| Formula | Space group | System | Theory | Remark | Result |
|---|---|---|---|---|---|
| tetragonal CuAgZnSnS4 | I-4, tetragonal | - | PBEsol | - | θD from the mean sound velocity 271.8 K |
| hexagonal zirconium(II) oxide | - | Y_{Zr} center (6-fold site), 1/18 substitution | r²SCAN+SOC | - | average DOS within approximately ±0.4 eV of the Fermi level 0.132 states/eV per atom |
| tetragonal TiNb14Al | P4/mmm, tetragonal | Ti_{Nb}^0 center (site 2 of 5), supercell size: 32 atoms, reference: pure elements | MS1 | doubtful: it includes the strain energy of another functional's geometry | defect formation enthalpy ΔHf 0.13 eV |
| trigonal BV2 | P-3m1, trigonal | - | PBEsol+DMFT | - | long-time d-shell moment in the paramagnet (maximum over sites) 0.141 μ_B; maximum instantaneous local moment of a d shell 1.775 μ_B; quasiparticle mass enhancement 1.202 |
| monoclinic Cs2I3Br | Cm, monoclinic | - | WC | - | calculated band-gap energy 2.09 eV |
| Ca2MnI6 | - | Te_{I} center in a sheet, 1/24 substitution | PBEsol | doubtful | CBM depth below vacuum 5.08 eV |
| monoclinic Bi2InSbSTe5 | Pm, monoclinic | - | PBEsol+D3(BJ) | doubtful: it includes the strain energy of another functional's geometry | ΔH_mix relative to Bi2Sb2STe5 (P2/m) and Bi2In2STe5 (P2/m) -1.483 meV/atom |
| trigonal TaNbW2S8 | P3m1, trigonal | Li_{i}^0 center, 36 atoms per supercell | r2SCAN | - | average DOS within approximately ±0.4 eV of the Fermi level 0.425 states/eV per atom |